DFT results

non-crystalline InGaZnO4 formed by cooling at 270 kelvin per picosecond, O atom (neighbours Ga at 1.81 Å (which has 4 O), Ga at 1.82 Å (4 O), Zn at 2.00 Å (4 O); 2.37 Å from the defect) at an O vacancy (charge +2; the missing O was bonded to 1 In, 1 Ga and 1 Zn; nearest metals Zn at 2.0 Å, In at 2.3 Å, Ga at 2.5 Å, Zn at 3.1 Å and In at 3.3 Å) / LAK on r2SCAN geometries (remark: such values missed their lab check; a learned potential made the glass) / electric quadrupole coupling constant C_Q of the O-17 nucleus: 4.79 MHz / quadrupolar asymmetry: 0.53